Simulation summary

V_O with NH added, near the amorphous HfO$_2$/amorphous In$_2$O$_3$ interface, in the amorphous In$_2$O$_3$, 1.3 Å away from interface 1 by DFT (r2SCAN) (remark: one site in one model; one charge is only metastable; the glass itself may hold the carrier; the passivant doesn't stay bonded at the defect; the defect moves or rebonds away from this site; an unsure charge correction; its depth differs with its charge; the same calculation in HSE06 missed its lab check) → (+5/0) charge transition level above the VBM of amorphous In$_2$O$_3$ 1.23 eV